Simulation summary

[PBE0-D3(BJ)/SMD//B3LYP-D4] aqueous scission of the titanium–oxygen bond in Ti(OH)3-OTi(OH)3 (a molecular model for TiO2) by HF in the presence of H3O⁺, pathway with the new ligand coordinating to the metal first, 3 additional explicit waters, preformed etchant complex at 1 mol/L (remark: this method missed its lab check; the metal has fewer neighbors than in many solids, so may react far more easily than its film; the metal may hold too few waters; ωB97M-V's barriers on metals are below measured ones; forms with a further bridge, which can be much lower, were left out): activation free energy at 25 °C (largest rise from the reactants or any earlier minimum) = 47.6 kJ mol⁻¹, per-bond log10 TST rate (rate in s⁻¹) for 1 M preassociated etchant at T = 25 °C = 4.5
[ωB97M-V/SMD//B3LYP-D4] breaking of the Si–O bond in the SiO2 model compound Si(OSiH3)3-OH by the HO2⁻ ion (its O–O bond remaining unbroken) under aqueous conditions, 3 added explicit waters, c(etchant) = 1 mol/L, along the associative path (remark: this method missed its lab check): activation free energy at 25 °C (largest rise from the reactants or any earlier minimum) = 74.6 kJ mol⁻¹, per-bond log10 TST rate (rate in s⁻¹) for 1 M etchant at T = 25 °C = -0.3, common logarithm of the per-bond second-order rate constant k2 in L mol⁻¹ s⁻¹ (Eyring theory, 25 °C, infinite dilution) = 2.8
[ωB97M-V/C-PCM//B3LYP-D4] hydrolysis in liquid water of the Si–C linkage of a Si(OSiH3)(OH)2-CH3 cluster representing a low-dielectric-constant organosilicate, extra explicit H2O: 3, medium: pure water, mechanism: direct with no adduct, not the lowest path found (remark: this method missed its lab check): activation free energy at 25 °C (largest rise from the reactants or any earlier minimum) = 208.8 kJ mol⁻¹
[ωB97M-V/C-PCM//B3LYP-D4] reaction in which water breaks the Si-F bond of aqueous Si(OH)3-F, in neat water with 3 additional explicit waters, associative route (remark: this method missed its lab check): activation free energy at 25 °C (largest rise from the reactants or any earlier minimum) = 84.7 kJ mol⁻¹, log10 of the Eyring rate constant per bond (s⁻¹) in pure water at 25 °C = -2.0
[PBE0-D3(BJ)/SMD//B3LYP-D4] hydrolytic cleavage of the indium–arsenic bond of the InAs model compound InCl2(H2O)-AsH2 by H2O in an aqueous medium, microsolvated by 3 additional waters, hydrolysis in pure water (remark: this method missed its lab check; the metal has fewer neighbors than in many solids, so may react far more easily than its film; the metal may hold too few waters; ωB97M-V's barriers on metals are below measured ones): activation free energy at 25 °C (largest rise from the reactants or any earlier minimum) = 75.3 kJ mol⁻¹, log10 of the Eyring rate constant per bond (s⁻¹) in pure water at 25 °C = -0.4
[LC-ωPBE-D3(BJ)/SMD//B3LYP-D4] aqueous cleavage of the Sn-O bond of Sn(OH)3-OGa(OH)2(H2O) (a cluster model of an oxide of In, Ga, Zn or Sn, such as IGZO or ITO) by acid hydrolysis with H3O⁺, with 3 extra water molecules treated explicitly, 1 mol L⁻¹ etchant, via hydrolysis (remark: this method missed its lab check; the metal has fewer neighbors than in many solids, so may react far more easily than its film; the metal may hold too few waters; ωB97M-V's barriers on metals are below measured ones; forms with a further bridge, which can be much lower, were left out): activation free energy at 25 °C (largest rise from the reactants or any earlier minimum) = 40.8 kJ mol⁻¹, per-bond log10 TST rate (rate in s⁻¹) for 1 M etchant at T = 25 °C = 5.6
[LC-ωPBE-D3(BJ)/SMD//B3LYP-D4] Si-C bond breaking by HF in the water-solvated Si(CH3)3-CH3 cluster model of a low-permittivity organosilicate, microsolvated by 3 additional H2O, c(etchant) = 1 mol/L, direct path without an adduct (remark: this method missed its lab check): activation free energy at 25 °C (largest rise from the reactants or any earlier minimum) = 160.5 kJ mol⁻¹, per-bond log10 TST rate (rate in s⁻¹) for 1 M etchant at T = 25 °C = -15.3
[r2SCAN-D4/SMD//B3LYP-D4] aqueous-phase rupture of the Mo–O linkage in MoO2(OH)-OMoO2OH, a cluster mimicking MoO3, by a pair of HF molecules, with 3 extra explicit solvent waters and 1 molar etchant (already assembled), an alternative to the lowest-lying pathway found, new ligand first attaches to the metal center (remark: this method missed its lab check; the metal has fewer neighbors than in many solids, so may react far more easily than its film; the metal may hold too few waters; ωB97M-V's barriers on metals are below measured ones; forms with a further bridge, which can be much lower, were left out): activation free energy at 25 °C (largest rise from the reactants or any earlier minimum) = 26.7 kJ mol⁻¹
[ωB97M-V/SMD//B3LYP-D4] HF-assisted hydrolysis of the Si–O bond in the SiO2 cluster model SiF3-OSi(OH)3 in aqueous solution, 3 added explicit waters, c(etchant) = 1 mol/L, along the associative path (remark: this method missed its lab check): activation free energy at 25 °C (largest rise from the reactants or any earlier minimum, on or off the pathway) = 53.6 kJ mol⁻¹, per-bond log10 TST rate (rate in s⁻¹) for 1 M etchant at T = 25 °C = 3.4, common logarithm of the per-bond second-order rate constant k2 in L mol⁻¹ s⁻¹ (Eyring theory, 25 °C, infinite dilution) = 6.4
[ωB97M-V/SMD//B3LYP-D4] the aqueous cleavage of the Si-F bond of Si(SiH3)3-F (a cluster model of silicon after a halogen's etch) by acid hydrolysis with H3O⁺, 3 further explicit waters, etchant at 1 mol/L, direct path with no adduct (remark: this method missed its lab check; a structure keeps a stray imaginary mode; rough, as its top isn't a saddle; probably too high, as the hydronium must stay beside the bond): activation free energy at 25 °C (largest rise from the reactants or any earlier minimum) = 91.2 kJ mol⁻¹, per-bond log10 TST rate (rate in s⁻¹) for 1 M etchant at T = 25 °C = -3.2, common logarithm of the per-bond second-order rate constant k2 in L mol⁻¹ s⁻¹ (Eyring theory, 25 °C, infinite dilution) = -3.2
[ωB97M-V/SMD//B3LYP-D4] aqueous cleavage of the Si-O bond of Si(OH)3-OAl(OH)3⁻ (a cluster model of a silicate of Al) by HF, 3 extra explicit H2O, [etchant] = 1 M, associative alternative to the lowest pathway found (remark: this method missed its lab check; the metal has fewer neighbors than in many solids, so may react far more easily than its film; the metal may hold too few waters; forms with a further bridge, which can be much lower, were left out): activation free energy at 25 °C (largest rise from the reactants or any earlier minimum) = 70.2 kJ mol⁻¹
[LC-ωPBE-D3(BJ)/SMD//B3LYP-D4] the aqueous cleavage of the Ge-O bond of GeCl2(OH)-OGeH3 (a cluster model of GeO2) by F⁻, 3 further explicit waters, etchant at 1 mol/L, associative path (remark: this method missed its lab check): activation free energy at 25 °C (largest rise from the reactants or any earlier minimum) = 43.9 kJ mol⁻¹, per-bond log10 TST rate (rate in s⁻¹) for 1 M etchant at T = 25 °C = 5.1
[LC-ωPBE-D3(BJ)/SMD//B3LYP-D4] reaction of the silicon oxynitride model cluster Si(OSiH3)2(OH)-NHSiH3 with aqueous F⁻ to break the Si–N bond, 3 added explicit waters, c(etchant) = 1 mol/L, along the associative path (remark: this method missed its lab check; ωB97M-V's Si-N barriers are far below those from measured etch rates): activation free energy at 25 °C (largest rise from the reactants or any earlier minimum) = 71.3 kJ mol⁻¹, per-bond log10 TST rate (rate in s⁻¹) for 1 M etchant at T = 25 °C = 0.3
[ωB97M-V/C-PCM//B3LYP-D4] the aqueous cleavage of the Si-Ge bond of Si(GeH3)3-GeH3 (a cluster model of SiGe) by OH⁻, 3 further explicit waters, etchant at 1 mol/L, an alternative to the lowest path found, direct path with no adduct (remark: this method missed its lab check; ωB97M-V's barriers for Ge and SiGe are far above those from measured etch rates): activation free energy at 25 °C (largest rise from the reactants or any earlier minimum) = 60.2 kJ mol⁻¹
[PBE0-D3(BJ)/SMD//B3LYP-D4] aqueous cleavage of the Si-Si bond of Si(BH3⁻)(SiH3)(OH)-SiH3 (a cluster model of silicon with boron) by HF2⁻, microsolvated by 3 additional H2O, c(etchant) = 1 mol/L, direct path without an adduct (remark: this method missed its lab check; continuum solvation is poor at so high a charge): activation free energy at 25 °C (largest rise from the reactants or any earlier minimum) = 95.2 kJ mol⁻¹, per-bond log10 TST rate (rate in s⁻¹) for 1 M etchant at T = 25 °C = -3.9
[ωB97M-V/SMD//B3LYP-D4] aqueous oxidation of the Si-B bond of Si(OH)3-BH3⁻ (a cluster model of boron-doped silicon) by H2O2, +3 explicit H2O, 1 M etchant, 1-step oxidation (remark: this method missed its lab check; B3LYP-D4 and ωB97M-V disagree, so the saddle may be misplaced; probably too high, as this functional overestimates saddles with a long O-O bond): activation free energy at 25 °C (largest rise from the reactants or any earlier minimum) = 143.2 kJ mol⁻¹, per-bond log10 TST rate (rate in s⁻¹) for 1 M etchant at T = 25 °C = -12.3, common logarithm of the per-bond second-order rate constant k2 in L mol⁻¹ s⁻¹ (Eyring theory, 25 °C, infinite dilution) = -12.3
[ωB97M-V/SMD//B3LYP-D4] the aqueous cleavage of the In-P bond of In(OH)2(H2O)-PH2 (a cluster model of InP) by water, 4 further explicit waters, in pure water, hydrolysis (remark: this method missed its lab check; rough, as its top isn't a saddle; the metal has fewer neighbors than in many solids, so may react far more easily than its film; the metal may hold too few waters; ωB97M-V's barriers on metals are below measured ones): activation free energy at 25 °C (largest rise from the reactants or any earlier minimum) = 107.9 kJ mol⁻¹, log10 of the Eyring rate constant per bond (s⁻¹) in pure water at 25 °C = -6.1
[r2SCAN-D4/SMD//B3LYP-D4] the aqueous cleavage of the Zn-O bond of Zn(OH)(H2O)2-OZn(OH)(H2O)2 (a cluster model of an oxide of In, Ga, Zn or Sn, such as IGZO or ITO) by two HF, 3 further explicit waters, etchant at 1 mol/L, its parts already together, a path on which the metal first binds the new group (remark: this method missed its lab check; the metal has fewer neighbors than in many solids, so may react far more easily than its film; the metal may hold too few waters; ωB97M-V's barriers on metals are below measured ones; forms with a further bridge, which can be much lower, were left out): activation free energy at 25 °C (largest rise from the reactants or any earlier minimum, on or off the pathway) = 31.5 kJ mol⁻¹, per-bond log10 TST rate (rate in s⁻¹) for 1 M preassociated etchant at T = 25 °C = 7.3
[ωB97M-V/C-PCM//B3LYP-D4] Ge–Si bond oxidation by peracetic acid in water (Ge(SiH3)2(OH)–SiH3 cluster model of SiGe), 3 extra explicit H2O, [etchant] = 1 M, multistep oxidation pathway (remark: this method missed its lab check; the vibrations don't confirm a saddle; ωB97M-V's barriers for Ge and SiGe are far above those from measured etch rates): activation free energy at 25 °C (largest rise from the reactants or any earlier minimum) = 79.9 kJ mol⁻¹, per-bond log10 TST rate (rate in s⁻¹) for 1 M etchant at T = 25 °C = -1.2
[PBE0-D3(BJ)/SMD//B3LYP-D4] Si-N cleavage reaction in the SiN_x wet etch by aqueous HF (model cluster Si(NHSiH3)(NH2)2-NHSiH3), 3 extra explicit H2O, [etchant] = 1 M, associative alternative to the lowest pathway found (remark: this method missed its lab check; ωB97M-V's Si-N barriers are far below those from measured etch rates): activation free energy at 25 °C (largest rise from the reactants or any earlier minimum) = 59.7 kJ mol⁻¹
[PBE0-D3(BJ)/SMD//B3LYP-D4] aqueous reaction TaO(OH)2-NHTaO(OH)2 + F⁻ (Ta–N cleavage, cluster model of an oxidized Ta nitride surface), pathway with the entering group first bound to the metal, at 1 M etchant with 3 more explicit waters (remark: this method missed its lab check; the metal has fewer neighbors than in many solids, so may react far more easily than its film; the metal may hold too few waters; ωB97M-V's barriers on metals are below measured ones; forms with a further bridge, which can be much lower, were left out): activation free energy at 25 °C (largest rise from the reactants or any earlier minimum) = 41.9 kJ mol⁻¹, per-bond log10 TST rate (rate in s⁻¹) for 1 M etchant at T = 25 °C = 5.5
[DLPNO-CCSD(T)/CBS//B3LYP-D4 plus ωB97M-V/SMD solvation] the aqueous cleavage of the Si-Si bond of Si(SiH3)2(OH)-SiH3 (a cluster model of silicon) by water, no further explicit waters, etchant at 1 mol/L, direct path with no adduct (remark: this method missed its lab check): activation free energy at 25 °C (largest rise from the reactants or any earlier minimum) = 161.0 kJ mol⁻¹, log10 of the Eyring rate constant per bond (s⁻¹) in pure water at 25 °C = -15.4
[ωB97M-V/C-PCM//B3LYP-D4] the aqueous cleavage of the Ge-O bond of GeH3-OH by H3PO4, 3 further explicit waters, etchant at 1 mol/L, associative path (remark: this method missed its lab check): activation free energy at 25 °C (largest rise from the reactants or any earlier minimum) = 62.8 kJ mol⁻¹, per-bond log10 TST rate (rate in s⁻¹) for 1 M etchant at T = 25 °C = 1.8
[ωB97M-V/C-PCM//B3LYP-D4] rupture of the silicon–carbon bond of the low-k organosilicate model compound Si(OH)3-CH3 by the HF2⁻ anion in an aqueous medium, 3 added explicit waters, c(etchant) = 1 mol/L, along the associative path (remark: this method missed its lab check; B3LYP-D4 and ωB97M-V disagree, so the saddle may be misplaced): activation free energy at 25 °C (largest rise from the reactants or any earlier minimum) = 158.1 kJ mol⁻¹, per-bond log10 TST rate (rate in s⁻¹) for 1 M etchant at T = 25 °C = -14.9
[r2SCAN-D4/SMD//B3LYP-D4] Si-O bond breaking by HF in the water-solvated Si(CH3)2(OH)-OSiH3 cluster model of a low-permittivity organosilicate, 3 added explicit waters, c(etchant) = 1 mol/L, along the associative path (remark: this method missed its lab check): activation free energy at 25 °C (largest rise from the reactants or any earlier minimum) = 73.8 kJ mol⁻¹, per-bond log10 TST rate (rate in s⁻¹) for 1 M etchant at T = 25 °C = -0.1
[PBE0-D3(BJ)/SMD//B3LYP-D4] bond-cleaving attack of water, assisted by ethylenediamine (en), on the Si–N bond of the Si3N4 cluster model Si(NHSiH3)3-NH2 in the aqueous phase, 3 extra explicit H2O, [etchant] = 1 M, associative alternative to the lowest pathway found (remark: this method missed its lab check; ωB97M-V's Si-N barriers are far below those from measured etch rates): activation free energy at 25 °C (largest rise from the reactants or any earlier minimum) = 69.6 kJ mol⁻¹
[PBE0-D3(BJ)/SMD//B3LYP-D4] aqueous cleavage of the Hf-N bond of Hf(NH2)3-NHHf(NH2)3 (a cluster model of a nitrogen-rich nitride of Hf) by F⁻, pathway with the entering group first bound to the metal, at 1 M etchant with 3 more explicit waters (remark: this method missed its lab check; the metal has fewer neighbors than in many solids, so may react far more easily than its film; the metal may hold too few waters; ωB97M-V's barriers on metals are below measured ones; forms with a further bridge, which can be much lower, were left out): activation free energy at 25 °C (largest rise from the reactants or any earlier minimum) = 33.3 kJ mol⁻¹, per-bond log10 TST rate (rate in s⁻¹) for 1 M etchant at T = 25 °C = 7.0
[LC-ωPBE-D3(BJ)/SMD//B3LYP-D4] Ge–Ge bond oxidation in GeH(GeH3)(OH)-GeH3 (a germanium cluster model) by H2O2 in aqueous solution, 1 M etchant plus 3 more explicit water molecules, one-step oxidation channel, not the lowest channel identified (remark: this method missed its lab check; ωB97M-V's barriers for Ge and SiGe are far above those from measured etch rates): activation free energy at 25 °C (largest rise from the reactants or any earlier minimum) = 193.2 kJ mol⁻¹
[LC-ωPBE-D3(BJ)/SMD//B3LYP-D4] the aqueous oxidation of the Si-Ge bond of SiH2(OH)-Ge(GeH3)3 (a cluster model of SiGe) by HO2⁻, 3 further explicit waters, etchant at 1 mol/L, multistep oxidation (remark: this method missed its lab check; ωB97M-V's barriers for Ge and SiGe are far above those from measured etch rates): activation free energy at 25 °C (largest rise from the reactants or any earlier minimum) = 46.7 kJ mol⁻¹, per-bond log10 TST rate (rate in s⁻¹) for 1 M etchant at T = 25 °C = 4.6
[ωB97M-V/SMD//B3LYP-D4] ClO⁻-mediated Ge–Ge bond oxidation of the Ge model cluster Ge(GeH3)(OH)2–GeH3 in water, 3 extra explicit H2O, [etchant] = 1 M, multistep oxidation pathway (remark: this method missed its lab check; ωB97M-V's barriers for Ge and SiGe are far above those from measured etch rates): activation free energy at 25 °C (largest rise from the reactants or any earlier minimum) = 85.4 kJ mol⁻¹, per-bond log10 TST rate (rate in s⁻¹) for 1 M etchant at T = 25 °C = -2.2, common logarithm of the per-bond second-order rate constant k2 in L mol⁻¹ s⁻¹ (Eyring theory, 25 °C, infinite dilution) = -2.2
[LC-ωPBE-D3(BJ)/SMD//B3LYP-D4] aqueous cleavage of the Si-C bond of Si(CH2SiH3)(OH)2-CH2SiH3 (a cluster model of SiC or SiCO) by water (helped by H2PO4⁻), microsolvated by 3 additional H2O, c(etchant) = 1 mol/L, dissociative path (remark: this method missed its lab check): activation free energy at 25 °C (largest rise from the reactants or any earlier minimum) = 150.8 kJ mol⁻¹, per-bond log10 TST rate (rate in s⁻¹) for 1 M etchant at T = 25 °C = -13.6
[LC-ωPBE-D3(BJ)/SMD//B3LYP-D4] the aqueous cleavage of the Si-C bond of Si(CH3)3-CH3 (a cluster model of a low-k organosilicate) by OH⁻, 3 further explicit waters, etchant at 1 mol/L, direct path with no adduct (remark: this method missed its lab check; B3LYP-D4 and ωB97M-V disagree, so the saddle may be misplaced): activation free energy at 25 °C (largest rise from the reactants or any earlier minimum) = 191.2 kJ mol⁻¹, per-bond log10 TST rate (rate in s⁻¹) for 1 M etchant at T = 25 °C = -20.7